First-principles data

LaPO4 (P21/c), neutral La vacancy, 24-atom cell by DFT (r2SCAN) → total magnetic moment per cell 3 Bohr magnetons, max. atomic spin moment m$_s$ 0.425 Bohr magnetons
YScN2 (Pmmm), neutral Sc vacancy (site 2 of 2), 24-atom cell by DFT (LDA) (remark: doubtful) → total magnetic moment per cell 0.269 Bohr magnetons, max. atomic spin moment m$_s$ 0.053 Bohr magnetons
tantalum phosphide (I4$_1$md, #109), Mn substitutional on Ta, dopant: Mn, 5.56% by DFT-PBEsol (remark: doubtful: the moment doesn't fit the electron count, so bands are partly filled on this k-mesh) → total magnetic moment per cell 1.32 Bohr magnetons, max. atomic spin moment m$_s$ 1.345 Bohr magnetons
Mg6VZnO8 (P4/mmm), neutral Mg vacancy (site 3 of 3), 32-atom cell by WC → total magnetic moment per cell 4 Bohr magnetons, max. atomic spin moment m$_s$ 1.842 Bohr magnetons
Ba$_2$BiTaO$_6$ (R$\bar{3}$, #148), Ag substitutional on Bi, 1-in-4 replacement by DFT-PBEsol (remark: doubtful: the moment doesn't fit the electron count, so bands are partly filled on this k-mesh) → total magnetic moment per cell 0.829 Bohr magnetons, max. atomic spin moment m$_s$ 0.433 Bohr magnetons
Ga$_2$SeS, Bi substitutional on Se in a sheet, 1-in-8 replacement by r2SCAN+D4 → total magnetic moment per cell 1 Bohr magnetons, max. atomic spin moment m$_s$ 0.251 Bohr magnetons
magnesium telluride (R3m, #160), P substitutional on Te (site 3 of 3), 1-in-12 replacement by TASK (remark: doubtful: the moment doesn't fit the electron count, so bands are partly filled on this k-mesh) → total magnetic moment per cell 0.844 Bohr magnetons, max. atomic spin moment m$_s$ 0.202 Bohr magnetons
TiMoSTe$_3$ (P3m1, #156), Ta substitutional on Ti, 1-in-4 replacement by r2SCAN+rVV10 → total magnetic moment per cell 0.974 Bohr magnetons, max. atomic spin moment m$_s$ 0.194 Bohr magnetons
hafnium germanate (C2/c, #15), B substitutional on Ge, 1-in-4 replacement by mTASK → total magnetic moment per cell 1 Bohr magnetons, max. atomic spin moment m$_s$ 0.209 Bohr magnetons
Rb$_4$AuBr$_3$ (Cmmm, #65), neutral Rb vacancy (next to 1 Au and 5 Br), calculated in a cell of 32 atoms by r2SCAN+D3(BJ)-ATM → total magnetic moment per cell 1 Bohr magnetons, max. atomic spin moment m$_s$ 0.311 Bohr magnetons
α-MoO3 (Pnma), V substituting for Mo, 25% V by rVV10 (remark: doubtful: the moment doesn't fit the electron count, so bands are partly filled on this k-mesh) → total magnetic moment per cell 0.865 Bohr magnetons, max. atomic spin moment m$_s$ 0.412 Bohr magnetons
InAl$_5$Sb$_6$ (Pm, #6), Ge substitutional on Al (site 3 of 5), 1-in-10 replacement by DFT (LDA) (remark: doubtful) → total magnetic moment per cell 0.129 Bohr magnetons, max. atomic spin moment m$_s$ 0.027 Bohr magnetons
Ti$_2$Pd$_2$InSb (Fdd2, #43), neutral Ti-on-Pd antisite, calculated in a cell of 24 atoms by r2SCAN+D3(BJ)-ATM (remark: doubtful: the moment doesn't fit the electron count, so bands are partly filled on this k-mesh) → total magnetic moment per cell 4.337 Bohr magnetons, max. atomic spin moment m$_s$ 1.300 Bohr magnetons
As$_5$Te$_7$I (P1, #1), neutral I-on-Te antisite (site 3 of 7), calculated in a cell of 26 atoms by PBEsol+D3(BJ) (remark: doubtful: the moment doesn't fit the electron count, so bands are partly filled on this k-mesh) → total magnetic moment per cell 0.543 Bohr magnetons, max. atomic spin moment m$_s$ 0.073 Bohr magnetons
CdZn$_2$O$_3$ (Pm, #6), neutral Cd vacancy (site 1 of 2), calculated in a cell of 24 atoms by mBEEF → total magnetic moment per cell 2 Bohr magnetons, max. atomic spin moment m$_s$ 0.447 Bohr magnetons
GaAl$_4$B$_3$N$_8$ (Cm, #8), neutral N vacancy (site 3 of 8), calculated in a cell of 32 atoms by SOGGA11 → total magnetic moment per cell 0.999 Bohr magnetons, max. atomic spin moment m$_s$ 0.102 Bohr magnetons
Rb$_5$CoTeO$_2$ (P4/mmm, #123), Ba substitutional on Rb (10-fold site), 1-in-20 replacement by r2SCAN+rVV10 (remark: doubtful: the moment doesn't fit the electron count, so bands are partly filled on this k-mesh) → total magnetic moment per cell 8.5 Bohr magnetons, max. atomic spin moment m$_s$ 1.783 Bohr magnetons
KZnSb (P$\bar{6}$m2, #187), Al substitutional on Zn, 1-in-8 replacement by DFT-PBEsol (remark: doubtful: the moment doesn't fit the electron count, so bands are partly filled on this k-mesh) → total magnetic moment per cell 0.555 Bohr magnetons, max. atomic spin moment m$_s$ 0.062 Bohr magnetons
2H-tungsten telluride (P6$_3$/mmc, #194), Sc substitutional on W, 1-in-8 replacement by DD-RSH-CAM (remark: doubtful) → total magnetic moment per cell 1 Bohr magnetons, max. atomic spin moment m$_s$ 0.249 Bohr magnetons
K$_2$MgC$_2$O$_6$ (R$\bar{3}$m, #166), Al substitutional on C, 1-in-8 replacement by TASK (remark: doubtful: the moment doesn't fit the electron count, so bands are partly filled on this k-mesh) → total magnetic moment per cell 0.798 Bohr magnetons, max. atomic spin moment m$_s$ 0.148 Bohr magnetons
Sc$_2$IrBiO$_8$ (Cmmm, #65), neutral Ir-on-Sc antisite, calculated in a cell of 24 atoms by r2SCAN+rVV10 (remark: not the ground state) → total magnetic moment per cell 2 Bohr magnetons, max. atomic spin moment m$_s$ 0.824 Bohr magnetons
Sc$_2$PbHfO$_6$ (R3, #146), Mn substitutional on Sc (site 2 of 2), 1-in-8 replacement by DFT (r2SCAN) (remark: doubtful) → total magnetic moment per cell 4 Bohr magnetons, max. atomic spin moment m$_s$ 3.546 Bohr magnetons
KNaMg$_2$P$_2$ (P4mm, #99), Te substitutional on P (site 2 of 2), 1-in-8 replacement by TPSSh (remark: doubtful: the k-mesh, or the interpolation on it, may be too coarse) → total magnetic moment per cell 0.500 Bohr magnetons, max. atomic spin moment m$_s$ 0.010 Bohr magnetons
BaAgF$_5$ (P$\bar{1}$, #2), neutral F vacancy (site 3 of 5), calculated in a cell of 28 atoms by r2SCAN+D3(BJ) → total magnetic moment per cell 1 Bohr magnetons